First-principles data

SnZn$_{2}$SiAs$_{4}$ in I-42m, no. 121 was studied in PET-OMAD-S (machine-learned potential), where its average volume per atom equals 23.1 Å^3/atom. LaCuS2 in P3m1 (at 2 GPa) was studied in r2SCAN+D3(BJ), where its total (electronic + ionic) dielectric constant equals 14.0. Within PBEsol+SOC, PtNiCo$_{2}$La$_{2}$As$_{4}$ in C222, no. 21 (remark: doubtful: the cell and its end members may not have kept one structure) is found to have a LaCoNiAs$_{2}$–LaCoPtAs$_{2}$ mixing energy (I-4m2 endmembers as reference) of -6.394 meV atom⁻¹. Ga$_{5}$AsSb$_{4}$ in R3m, no. 160 was studied in PBEsol, where its density of states within about 0.2 eV of the Fermi energy equals 0.035 states/eV per atom, its shear modulus (VRH average) equals 31.90 GPa, its Young's modulus E in the Hill approximation equals 80.02 GPa, its elastic constant C$_{11}$ equals 101.0 GPa, its elastic constant C$_{12}$ equals 33.81 GPa and its elastic constant C$_{13}$ equals 27.25 GPa. Within DSH, NaYO2 in P63/mmc (-2% uniaxial strain along [11-20]) is found to have a calculated E$_{g}$ (direct) of 7.430 eV. the manganese vanadium fluoride MnVF$_{6}$ in R-3, no. 148 was studied in r2SCAN+rVV10, where its average volume per atom equals 12.0 Å^3/atom. the tantalum iridium silicide TaIrSi in F-43m, no. 216 was studied in PET-OMat-S (machine-learned potential), where its ΔE$_{f}$ equals -0.71 eV/atom. Within PBEsol, C54 titanium digermanide is found to have a bulk resistivity at room temperature of 13.1 μΩ-cm. In the lab, it shows a resistivity of 20 μΩ cm. Within PBEsol, pyrite-type SiN$_{2}$ (-1.2% biaxial strain in the (001) plane) is found to have a lowest ω$_{opt}$(Γ) (< 0 if imaginary) of 401.9 cm-1, an average high-frequency dielectric constant of 5.525 and a zero-frequency electronic refractive index (directional average) of 2.350. WPd2 in I4/mmm was studied in PBEsol+DMFT, where its calculated energy band gap equals 0.00 eV. Within HISS, Au3BiTe4 in C2/m (on the lattice of Ag3BiTe4) is found to have a density of states within about 0.2 eV of the Fermi energy of 0.193 states/eV per atom. Within r2SCAN, inverse Heusler CoFe$_{2}$Si (+0.75% biaxial strain in the (001) plane) is found to have a crystal density of 7.604 g/cm³, an average nearest-neighbour interatomic distance of 2.416 Å, a minimum first-shell coordination distance d$_{min}$ of Fe of 2.416 Å, a maximum distance from Fe to its first-shell neighbors of 2.416 Å and a strain perpendicular to the (001) plane of -0.818 %. Zn$_{2}$CuNiPt$_{2}$Ti$_{2}$ in P-4m2, no. 115 was studied in r2SCAN, where its density of states within about 0.2 eV of the Fermi energy equals 0.695 states/eV per atom. the Ta-Cr compound Ta$_{3}$Cr$_{2}$ in I4/mmm, no. 139 (on the lattice of Ta3Mo2) was studied in HSEsol, where its lowest ω$_{opt}$(Γ) (< 0 if imaginary) equals -53.04 cm-1. the lutetium bismuth vanadium oxide LuBiV$_{2}$O$_{8}$ in I-4m2, no. 119 was studied in HSE12, where its calculated energy band gap equals 4.30 eV. Within HSE06, the Nb-Ru-Pd-Cu compound NbRuPdCu in Pmmm, no. 47 (remark: without LO-TO splitting) is found to have a highest-frequency Γ mode without LO–TO splitting of 239 cm-1.